Task: estimate the r²SCAN result for Sn$_2$AgScSe$_4$ (P$\bar{1}$) (P-1 order).
Answer: D$_{calc}$ 5.892 g/cm^3, mean nearest-neighbor separation 2.788 Å, cell parameter a 8.296 Å, unit cell dimension b 8.337 Å and c-axis length 10.76 Å